HfPtSi (Pnma), Ga substituting for Si, 1 in 8 by HSE06 => energy of substitution 0.74 eV
Pb7S2Se5 (C2/m, No. 12), Bi incorporated on the S sublattice, 1-in-6 replacement by HSE06 (remark: doubtful: it includes the strain energy of another functional's geometry) => energy of substitution 2.40 eV
Ti3Ru2Cu (P4/mmm), Pd substituting for Cu, 1 in 4 by r2SCAN => energy of substitution -0.92 eV
Au4In3Sn3 intermetallic (P3m1, No. 156), Ag incorporated on the Au sublattice (site 1 of 4), 1-in-12 replacement by TM (remark: doubtful: it includes the strain energy of another functional's geometry) => energy of substitution 0.53 eV
Ca5Ge3O11 (P-1, No. 2), Sn incorporated on the Ge sublattice (site 2 of 3), 1-in-6 replacement by PBEsol => energy of substitution 1.42 eV
Pd3Ni4Ge4 (palladium nickel germanide) (Imm2, No. 44), Si incorporated on the Ge sublattice (9-fold site), 1-in-12 replacement by PBEsol => energy of substitution -0.63 eV
Pd3In intermetallic (Pmmn, No. 59), Mg incorporated on the In sublattice, 1-in-8 replacement by r2SCAN => energy of substitution 0.10 eV
Na3TeF (Pm-3m, No. 221), S incorporated on the Te sublattice, 1-in-8 replacement by r2SCAN+D4 (remark: doubtful: it includes the strain energy of another functional's geometry) => energy of substitution -0.16 eV
InBiTe2 (R3m), Cd substituting for In, 1 in 7 by revTPSS (remark: doubtful: it includes the strain energy of another functional's geometry) => energy of substitution 0.37 eV
ordered Sr0.25Ca0.75Cu (P3m1, No. 156), Ni incorporated on the Cu sublattice (site 2 of 4), 1-in-16 replacement by MACE-MPA-0 (machine-learned potential) => energy of substitution -0.01 eV
In3Ga3S2Te4 (Cm, No. 8), Pb incorporated on the Ga sublattice (site 2 of 3), 1-in-9 replacement by r2SCAN+SOC (remark: doubtful: it includes the strain energy of another functional's geometry) => energy of substitution 0.87 eV
skutterudite EuFe4P12, Cr incorporated on the Fe sublattice, 1-in-8 replacement by r2SCAN (remark: doubtful: it includes the strain energy of another functional's geometry) => energy of substitution 0.41 eV